Computed values

BeRb$_2$Cs$_2$P$_2$ in R$\bar{3}$m, #166 by HSE → effective mass of electrons 0.31 mₑ
LaBa$_3$ in Pm$\bar{3}$m, #221 by LDA (remark: doubtful) → DOS within ~0.2 eV of E$_F$ 1.506 states/eV per atom
Ag$_2$Au$_3$ in C2/m, #12, +2.4% biaxial strain in the (001) plane, other dimensions held by r²SCAN (remark: without LO-TO splitting) → highest optical phonon frequency at Γ 126 1/cm
AlIn$_3$P$_4$ in R3m, #160 by r²SCAN → unit-cell parameter a 4.098 Å, unit cell dimension c 40.23 Å, D$_{calc}$ 4.216 g/cm3, average distance from each atom to its closest neighbor 2.480 Å
Ni$_3$MnS$_4$ in P$\bar{4}$3m, #215 by HSE → DOS within ~0.2 eV of E$_F$ 0.319 states/eV per atom, arithmetic mean of the Voigt and Reuss shear moduli 32.89 GPa, aggregate Young's modulus Y (VRH) 86.25 GPa, elastic stiffness c11 147.6 GPa, elastic stiffness c12 40.47 GPa, elastic stiffness c44 23.46 GPa
W3MoSe8 in P-6m2, -2.4% biaxial strain in the (0001) plane by r2SCAN+rVV10 → theoretical smallest valence-to-conduction band gap at the same k-point 1.598 eV
KRbCs$_2$Cl$_4$ in P2/m, #10 by PET-MAD-S 1.6+D3(BJ) (machine-learned potential) → formation enthalpy -2.31 eV/atom
HgSr$_2$O$_2$Br$_2$ in C2/m, #12 by HSE → theoretical smallest valence-to-conduction band gap at the same k-point 4.949 eV
GaAg$_8$ in I4/mmm, #139 by r2SCAN+rVV10 → average volume per atom 16.8 Å³ per atom
InS in C2/m by r2SCAN+D3(BJ) → average of the 3 shortest interatomic distances from the S site 2.538 Å
YLi$_3$As$_2$ in P$\bar{3}$m1, #164, on the lattice of Li3YP2 by HSE → theoretical bandgap 0.49 eV
Cd$_6$SeS$_5$ in P$\bar{6}$2m, #189 by HSEsol → theoretical bandgap 1.32 eV
CaSnO3 in Cmcm by r²SCAN → Θ$_D$ (elastic) 540.1 K
Al$_2$InScN$_4$ in P2/m, #10, +2% biaxial strain in the (001) plane by MACE-MPA-0 (machine-learned potential) → average volume per atom 10.7 Å³ per atom
CaZrRhAl in F-43m by PET-OMat-S (machine-learned potential) → formation enthalpy -0.36 eV/atom
Y$_2$O$_2$Te in I4/mmm, #139, -0.8% biaxial strain in the (110) plane by PET-OMAD-S (machine-learned potential) → ΔE vs. the undeformed cell 1.414 meV/atom, average of the two in-plane principal stresses (tension taken as positive) -1.670 GPa